DFT results

Formula  Symmetry  System  Method  Remark  Result
Hg2ZnSTe2  Cm, No. 8  neutral V_S center (next to 1 Hg and 3 Zn), 36-atom host supercell  HSE06 hybrid DFT  -  computed widest gap near the Fermi level 0.506 eV; computed gap between filled and empty levels 0.506 eV
Ag4SiO4  P42/n, No. 86  -  MGGAC  -  computed widest gap near the Fermi level 0.994 eV; computed gap between filled and empty levels 0.994 eV
Ba2PbB6O12  R-3  Sr substituting for Ba, 1 in 4  HISS  -  computed widest gap near the Fermi level 5.880 eV; computed gap between filled and empty levels 5.880 eV
K2YSbS4  P2/m  neutral Y-on-K antisite (site 1 of 2), 32-atom cell  HSE06 hybrid DFT  doubtful  computed widest gap near the Fermi level 1.274 eV; net spin moment of the cell 0.500 μB; largest spin moment on one atom 0.223 μB
K8BC7  P1, No. 1  pair arrangement: intermediate  DFT (PBEsol)  doubtful  computed widest gap near the Fermi level 1.913 eV
layered LiNbO2  -  Ru_Li center, 1/8 substitution  r2SCAN+D3(BJ)  -  computed widest gap near the Fermi level 0.533 eV; computed gap between filled and empty levels 0.000 eV
La2ZnPtO6  C2/m, No. 12  Ga_Zn center, 1/4 substitution  r2SCANh  doubtful  computed widest gap near the Fermi level 1.818 eV; net spin moment of the cell 0.500 μB; largest spin moment on one atom 0.150 μB
Mg12W6O29N  Cm  -  PBE0  -  computed widest gap near the Fermi level 3.842 eV; computed gap between filled and empty levels 3.842 eV; largest spin moment on one atom 0.655 μB